At the binary-encounter-Bethe (BEB) theory on G0W0 levels//ωB97X-D3(BJ) level, gaseous SO2Br2 (name: dibromodioxosulfur) (remark: not checked against measurements) shows a total ionisation cross section σ_ion for 100 eV electrons of 12.9 Å², a total ionisation cross section σ_ion for 200 eV electrons of 10.3 Å², a total ionisation cross section σ_ion for 500 eV electrons of 6.09 Å² and a total ionisation cross section σ_ion for 1000 eV electrons of 3.70 Å². According to PBE0-D3(BJ)/SMD//B3LYP-D4, the wet-etch step in which aqueous OH⁻ breaks the Si-Ge bond of the SiGe cluster model SiH2(GeH3)-GeH3 (4 further explicit waters, etchant at 1 mol/L, associative path) (remark: this method missed its lab check) has a G(reactant complex) − G(separated reactants) at 25 °C of 30.0 kJ/mol, a Gibbs free energy of the first transition state (Si-O bond formation) relative to the separated reactants at 25 °C of 54.3 kJ/mol, a G_rel of the 1st intermediate (adduct, T = 25 °C, referenced to separated reactants) of 30.8 kJ/mol, a free energy of intermediate 2, with the bond cleaved and a new group on the centre, relative to the isolated reactants at 25 °C of 22.5 kJ/mol, a TS3 free energy referenced to the free reactants (H transfer, 25 °C) of 28.5 kJ/mol and a ΔG(separated reactants → product complex) at 25 °C of -43.8 kJ/mol. According to HSE06 ΔSCF on r²SCAN+rVV10 geometries, a surface O atom (bonded to H and 3 Y; 0.2 Å above the adsorbate-free surface's top heavy atom) beside reacted HCl (split into Cl (on Y) and H (on O)) on adsorbate-free Y2O3(111) in the bixbyite structure (coverage 0.52 per nm²) (remark: its lab check passed, but had no case like this; other products may be lower) has an O 1s core-level binding energy (CLBE, from the surface's pre-adsorption vacuum level, aligned to one measured peak) of 536.42 eV and an O 1s CLS relative to the substrate component of 2.67 eV. According to RPBE on r²SCAN geometries, Cd on the Si site in TaSi2 (space group P6_222, No. 180) (rich limits set by the pure elements or spontaneous vacancies, ignoring other compounds) (remark: not checked against measurements) has a dissolution energy of Cd from bulk Cd (Ta-rich) of 1.47 eV and a dissolution energy of Cd from bulk Cd (Si-rich) of 2.14 eV.